Computed values

crystal; space group; case; method; remark; result
amorphous phase of InGaZnO4 (3 K/ps quench); -; O atom (bonded to 3 In and 1 Zn at 2.03 to 2.20 Å), pristine structure from quench run 2; LAK on r2SCAN geometries; "such values missed their lab check; a learned potential made the glass"; ¹⁷O quadrupolar coupling constant C_Q -2.26 MHz
HfCl4 adsorbed on an α-cristobalite SiO2(101) slab carrying 4.9 F per nm²; -; adsorbed without dissociation, 0.61/nm²; r2SCAN+rVV10; -; "deformation energy of the surface 0.04 eV; adsorbate preparation energy 0.13 eV; E_int between the deformed adsorbate and surface -0.62 eV; dispersion component of the adsorption energy from the nonlocal correlation functional -0.28 eV; change in zero-point vibrational energy on adsorption 0.01 eV; ω_max of the adsorbate (harmonic) 393 1/cm"
ZnO; P6_3mc; Ag substituting for Zn at the I1 intrinsic stacking fault on (0001), defect charge of -1; PBEsol on r2SCAN geometries; not checked against measurements; "dopant segregation energy at the site closest to the fault plane, taken from the side of the polar fault with the lower dopant energy, negative values meaning segregation is favored 0.001 eV; dopant segregation energy at the most favorable site near the fault, taken from the side of the polar fault with the lower dopant energy, negative values meaning segregation is favored -0.007 eV"
B19 MoIr; Pmma; r2SCAN structure, axes b < a < c; r2SCAN with spin–orbit coupling + Boltzmann transport with a constant mean free path; not checked against measurements; "transverse Lorentz-force magnetoresistance Δρ/ρ (mean over three axes, B × MFP = 100 T nm) 1.1 %; transverse Lorentz-force magnetoresistance Δρ/ρ (mean over three axes, B × MFP = 1000 T nm) 24 %; three-axis-averaged longitudinal orbital magnetoresistance at Bλ = 100 T·nm 0.16 %; three-axis-averaged longitudinal orbital magnetoresistance at Bλ = 1000 T·nm 3.9 %"
amorphous 2:1:2 indium-gallium-zinc oxide; -; "O atom (bonded to 2 In, 1 Ga and 1 Zn; 3.58 Å from the defect) at interstitial H (charge -1; as H on metal; nearest metals Ga at 1.7 Å, In at 1.9 Å, In at 3.0 Å, Ga at 3.0 Å and In at 3.2 Å)"; HSE06 on r2SCAN geometries; "such values missed their lab check; a learned potential made the glass; usually not the lowest form at this charge"; ¹⁷O quadrupolar coupling constant C_Q -2.10 MHz
the reaction Ni(dmap)2* → Ni(CH3N(CH3)CHCH(CH3)O)(dmap)* + H* on Ni/Si-terminated NiSi(111); -; dmap: 1-dimethylamino-2-propoxide; harmonic transition-state theory on RPBE//rev-vdW-DF2; "the surface itself rearranges; DFT didn't follow the whole path"; "log10 of the rate constant of the forward reaction in s⁻¹ at 200 °C -7.7; log10 of the rate constant of the forward reaction in s⁻¹ at 300 °C -4.1; log10 of the rate constant of the forward reaction in s⁻¹ at 400 °C -1.6; 300 °C reverse rate constant per site at unit coverages, log10(k/s⁻¹) -21.2; common logarithm of the reaction probability per molecule striking the surface from the gas at 300 °C -19.6"
gaseous TaF5⁺; -; doublet, cation of: tantalum pentafluoride; ωB97X-D3(BJ); -; "minimum Ta–F distance between central atom and ligand 1.809 angstrom; max. central atom-ligand distance d(Ta-F) 2.568 angstrom; F-Ta-F bond angle (min.) 71 deg; widest angle at tantalum between two Ta–F bonds 176 deg"
second intermediate in the aqueous cleavage of the Si-As bond of SiH2(OH)-AsH2 (a cluster model of arsenic-doped silicon) by F⁻; -; "3 further explicit waters, etchant at 1 mol/L, associative path; at this point: with the bond broken and a new group on the center"; ωB97M-V/SMD//B3LYP-D4; -; "charge of the central Si in Knizia's intrinsic atomic orbital scheme 1.44 e; leaving As atom charge (IAO) -0.70 e; Wiberg bond order (WBO) of the new silicon–fluorine bond 0.59"
the gas-phase ion-pair formation e⁻ + ZnMe(OSiH3) → ZnMe⁺ + SiH3O⁻ + e⁻; -; -; B2GP-PLYP-D3(BJ)//ωB97X-D3(BJ); not checked against measurements; E_th (thermochemical, 0 K) 8.78 eV
beta-Si3N4 (0001) with 6.0 OH and 6.0 NH groups per nm²; -; reaction O-H* + Ru(dmpd)2 → O-Ru(dmpd)* + Hdmpd (Ru(dmpd)2 = bis(2,4-dimethylpentadienyl)ruthenium), 1.50 nm² of surface per supercell; r2SCAN+rVV10; "not checked against measurements; the slab has a lower form"; "final-state energy with products adsorbed, relative to reactants at infinite separation -0.39 eV; ΔE, separated reactants → separated products 1.01 eV; reaction energy from the separated reactants to the separated products, with the surface annealed 0.82 eV; gaseous product desorption energy 1.40 eV"
beta-SiC; -; Ir_Si center; r2SCAN with HSE06 band edges; "spin-orbit coupling matters here, and is left out; less sure for a partly filled d or f shell"; "ε(+/0) − E_v 2.00 eV; donor ionization energy (+/0) 0.22 eV"
Zr3As2; Pnma; r²SCAN geometry, b < c < a setting; LAK; -; areal ballistic conductance for transport normal to the (111) plane 0.219 ×10¹⁵ S/m²
HfO2 (polar orthorhombic, No. 29) doped with Lu and Ta on 6.25% and 6.25% of the cation sites respectively; -; zero external stress, one Hf28Lu2Ta2O64 SQS supercell, one domain, index 1 for the long axis and 3 for the polar axis, pointing along P relative to fluorite; hybrid DFT (HSE06); not checked against measurements; "d33 -1.6 pm/V; d31 -4.3 pm/V; d32 -1.4 pm/V; d15 -3.5 pm/V; d24 5.8 pm/V; d33,f with in-plane substrate clamping, along c -3.17 pm/V"
Ru; P6_3/mmc; free-standing (0001) slab, 0.64 nm thick,, 3 monolayers, 300 K, transport along [1-100]; RPBE on rescaled r2SCAN geometries; not checked against measurements; "Sharvin conductance per unit width 13.1 G₀/nm; ballistic conductance per unit cross-sectional area 1.57 ×10¹⁵ S/m²; area-normalized ballistic conductance relative to bulk 1.13; conductivity relative to bulk at the same constant relaxation time 0.959"
methyl-terminated OSG (SiCOH) with Me/Si ≈ 0.67 (Si27C18O45H54 cell); -; one Kr atom, at the limiting aperture of a single model cell, centered 1.93 Å from the closest atom of the undeformed glass, with a nearest contact of 2.76 Å from diffusant Kr to network H; PBE0-D3(BJ) on r2SCAN+rVV10 geometries; "not checked against measurements; the glass is a bond-switching model"; "activation energy of permeability (peak of the lowest-barrier path across the glass, gas-phase reference) 0.06 eV; migration energy E_m (deepest site to the peak of the lowest-barrier path across the glass) 0.31 eV"
Si0.5Ge0.5(100)-(2×1), with one H on each dimer atom, after replacing 4.9 H per nm² by Br; -; removal of one surface atom as GeBr(g), 1.23 nm² cell; RPBE//r2SCAN+rVV10; "not checked against measurements; an upper bound; one random arrangement of the alloy"; energy required for removal at the least strongly held site found, any ligands being taken from the surface 3.68 eV
HF on an initially clean (100) surface of MgO; -; coverage 0.71 per nm², reacted: split into F (on Mg) and H (on O), 1 F-H bond opened; ωB97M-V//r2SCAN+rVV10; not checked against measurements; E_ads for reactive adsorption from the gas phase (negative if exothermic) -1.02 eV
gaseous SiI3OCH3; -; 10 Pa in 100 Pa of N2; unimolecular rate theory on ωB97M-V//PBE0-D3(BJ); this method missed its lab check on main-group rates; "upper bound on the total one-step unimolecular decomposition rate constant, as log10(k/s⁻¹), at 100 °C -22.8; upper bound on the total one-step unimolecular decomposition rate constant, as log10(k/s⁻¹), at 200 °C -14.3; upper bound on the total one-step unimolecular decomposition rate constant, as log10(k/s⁻¹), at 300 °C -8.9; upper bound on the total one-step unimolecular decomposition rate constant, as log10(k/s⁻¹), at 400 °C -5.0; lower bound on the temperature at which the total one-step unimolecular decomposition rate reaches 0.01 s⁻¹ 505 °C"
TaC(001)/monoclinic HfO2(001)/TaC(001); -; "Hf atom (bonded to 6 O at 1.96 to 2.25 Å; 3.5 Å into the monoclinic HfO2(001) from the electrode's outer plane) in a stack"; DFT (r2SCAN); one small model of the interface; Bader charge on Hf in the ground state 2.64 e
amorphous 1:3:6 indium-gallium-zinc oxide; -; "Zn atom (bonded to 4 O; to 5 O without the defect; 2.18 Å from the defect) at an O vacancy (charge +2; the missing O was bonded to 4 Zn; nearest metals Zn at 2.2 Å, Zn at 2.3 Å, Zn at 2.5 Å, Zn at 2.6 Å and Zn at 2.7 Å)"; LAK on r2SCAN geometries; "such values missed their lab check; a learned potential made the glass"; C_Q(⁶⁷Zn) 33.6 MHz
Co/Nb(110) (single adatom); -; -; RPBE; "the same calculation in r2SCAN+rVV10 missed its lab check on metal adatoms; functionals disagree on its spin"; energy of adsorption from the free atom (negative for stable adsorption) -3.893 eV
Rh; Fm-3m; (111)[11-2] shear loading, all other σ_ij = 0; DFT (r2SCAN); -; "true stress in shear at 1.4% strain 1.99 GPa; true stress in shear at 3.5% strain 4.77 GPa; true stress in shear at 7% strain 8.68 GPa; true stress in shear at 10.5% strain 11.4 GPa; true stress in shear at 12.2% strain 12.1 GPa; true stress in shear at 14% strain 12.4 GPa"
monoclinic HfO2; -; Ru_Hf center, charge -3, spin 1/2, about C1 symmetry, nucleus: O with 3 Hf at 2.04 to 2.20 Å and 1 Ru at 2.06 Å, 2.06 Å from the atom with the most spin; DD-PBE0 on HSE06 geometries; this charge is never the stable one; "isotropic hyperfine interaction with the oxygen-17 nucleus 1.58 MHz; anisotropic ¹⁷O hyperfine coupling constant b (A∥ = a + 2b) -0.58 MHz; ¹⁷O quadrupole coupling constant -1.51 MHz; local spin population from Voronoi analysis 0.004 electrons"
layer of Br adatoms on the Si-terminated (110) surface of Mo3Si; -; slab area 1.35 × 10⁻¹⁴ cm² per cell; rev-vdW-DF2; -; "WF at 0.7 per nm² 4.84 eV; Δq_Bader per adsorbate (mean, negative for electron gain) at 0.7 nm⁻² -0.53 e; WF at 3.0 per nm² 5.08 eV; Δq_Bader per adsorbate (mean, negative for electron gain) at 3.0 nm⁻² -0.53 e; WF at 4.4 per nm² 5.08 eV; Δq_Bader per adsorbate (mean, negative for electron gain) at 4.4 nm⁻² -0.51 e"